First-principles data

| formula | space group | case | functional | remark | result |
|---|---|---|---|---|---|
| bare Si(001)-2×1 | - | band of the antisymmetric deformation of CH3 bonded to Si (2 modes per cell) at the reacting site after the step SiH3CH3(g) → SiH2CH3* + H* (at neighbouring atoms of two dimers in one row (bare Si and bare Ge)), cell area 2.4 nm² | GGA-PBEsol | the product may have lower forms | harmonic wavenumber (intensity-weighted mean) 1372 cm-1 |
| (0001) surface of β-Si₃N₄ bearing 6.0 NH₂ and 6.0 NH per square nanometer | - | band of the bend of NH bonded to two Si (the 3rd highest in wavenumber of 3 such; one mode per cell) at the reacting site after the step N-H* + SiMe3Cl → N-SiMe2Cl* + CH4, cell area 1.5 nm² | r2SCAN+rVV10 | such values missed their lab check in r2SCAN+rVV10; the product may have lower forms | harmonic wavenumber 904 cm-1; harmonic wavenumber with D in place of H 649 cm-1 |
| hydroxylated monoclinic HfO₂(1̄11) slab carrying 2.3 terminal OH groups, 2.3 bridging OH groups and 2.3 H₂O molecules per square nanometer | - | band of the Hf-O stretch of OH bonded to Hf (3 modes per cell), cell area 1.3 nm² | GGA-PBEsol | such values missed their lab check in r2SCAN+rVV10; less sure, as it couples to atoms that were held | harmonic wavenumber (intensity-weighted mean) 465 cm-1 |
| bixbyite In₂O₃ | Ia3̄ | C dopant on an O site, charge +2, C1 symmetry, local vibrational mode: the highest of 3, mainly a stretch of O-C | r²SCAN | its lab check passed, but had no case like this | harmonic wavenumber 1428 cm-1; harmonic wavenumber (¹³C in place of ¹²C at the defect's C) 1393 cm-1; harmonic wavenumber (¹⁸O in place of ¹⁶O at an O 1.27 Å from the defect's C) 1399 cm-1 |
| (101) surface of α-cristobalite SiO₂ with 4.9 Q³ silanols/nm² | - | band of the O-H stretch of weakly hydrogen-bonded OH bonded to Si (2 modes per cell) at the reacting site before the step O-H* + SiMe2(NMe2)2 → O-SiMe(NMe2)2* + CH4, cell area 1.6 nm² | GGA-PBEsol | such values missed their lab check in r2SCAN+rVV10 | harmonic wavenumber (intensity-weighted mean) 3492 cm-1 |
| otherwise H-covered Ge(110) | - | gain peak (mostly the symmetric Ge-H stretch of GeH3 bonded to Ge) in the infrared difference spectrum (after less before, reacting groups only, field normal to the surface, 20 cm-1 line width) of the step GeH4(g) → GeH3* + H* (at two bonded surface atoms (bare Ge and bare Ge)), 1.4 nm² cell | r2SCAN+rVV10 | the product may have lower forms | harmonic wavenumber 2112 cm-1 |
| hydroxylated α-Al2O3(0001), with 15.3 bridging OH per nm² | - | band of the bend of OH bonded to two Al and Hf (the 3rd highest in wavenumber of 3 such; one mode per cell) at the reacting site after the step O-H* + O-HfCl3* → (O)2HfCl2* + HCl (earlier: HfCl4 binds at O-H and loses Cl as HCl), 1.4 nm² cell | r2SCAN+rVV10 | such values missed their lab check in r2SCAN+rVV10; the product may have lower forms | harmonic wavenumber 742 cm-1 |
| HfZrO₄ | Pc | Al–H defect pair (Al_Hf–Hᵢ), polar orthorhombic phase, Hf and Zr in alternate (001) planes, charge 0, C1 symmetry, local vibrational mode: the 2nd highest of 2, a bend or wag of H across its bond to O | PBEsol at r2SCAN's lattice | - | harmonic wavenumber 1091 cm-1 |
| 4H-SiC(0001) slab with one H adsorbed on every first-layer Si atom | - | band of the bend of SiH bonded to three C (8 modes per cell) at the reacting site before the step Si-H* + SiMe3(NMe2) → Si-SiMe3* + HNMe2, cell area 1.0 nm² | GGA-PBEsol | - | harmonic wavenumber (intensity-weighted mean) 736 cm-1 |
| bare Ru(0001) surface | - | band of the symmetric N-C stretch of CH3 bonded to N (mixed with the rock of CH3 bonded to N; one mode per cell) at the reacting site before the step NMe2* + H* → HNMe2 (earlier: HNMe2 dissociates at a bond to H), cell area 1.0 nm² | r2SCAN+rVV10 | such values missed their lab check in r2SCAN+rVV10 | harmonic wavenumber 926 cm-1; harmonic wavenumber with D in place of H 806 cm-1 |
| gaseous TaCl3⁺ | - | doublet, cation of: tantalum trichloride | ωB97X-D3(BJ) | - | harmonic wavenumber (mode 1 of 6 in ascending order) 32 cm-1; harmonic wavenumber (mode 2 of 6 in ascending order) 104 cm-1; harmonic wavenumber (mode 3 of 6 in ascending order) 106 cm-1; harmonic wavenumber (mode 4 of 6 in ascending order) 458 cm-1; harmonic wavenumber (mode 5 of 6 in ascending order) 487 cm-1; harmonic wavenumber (mode 6 of 6 in ascending order) 487 cm-1 |
| gaseous FeS2⁻ | - | sextet, anion of: iron disulfide | ωB97X-D3(BJ) | - | harmonic wavenumber (mode 1 of 4 in ascending order) 27 cm-1; harmonic wavenumber (mode 2 of 4 in ascending order) 29 cm-1; harmonic wavenumber (mode 3 of 4 in ascending order) 427 cm-1; harmonic wavenumber (mode 4 of 4 in ascending order) 577 cm-1 |
| 2H-WS2 | P63/mmc | interstitial H, 2H polytype, at the measured lattice, charge +1, D3h symmetry, local vibrational mode: the 2nd highest of 3 | GGA-PBEsol | - | harmonic wavenumber 626 cm-1 |
| AlN | - | Sc–H defect pair (Sc_Al–Hᵢ), charge -1, Cs symmetry, local vibrational mode: the 2nd highest of 3 | PBEsol at r2SCAN's lattice | - | harmonic wavenumber 1491 cm-1 |
| GaN | - | F–H defect pair (F_N–Hᵢ), charge +1, C1 symmetry, local vibrational mode: the 3rd highest of 4 | RPBE at r2SCAN's lattice | - | harmonic wavenumber (72-site cell, one k-point) 796 cm-1 |
| hydrogen-terminated Si₀.₅Ge₀.₅(100) (2×1 reconstruction, one hydrogen atom at each end of every dimer) | - | band of the bend of GeH bonded to Ge and two Si (2 modes per cell) at the reacting site after the step Si-H* + MoO2Cl2 → Si-MoO2Cl* + HCl, cell area 1.2 nm² | rev-vdW-DF2 | one random arrangement of the alloy; the product may have lower forms | harmonic wavenumber (intensity-weighted mean) 534 cm-1 |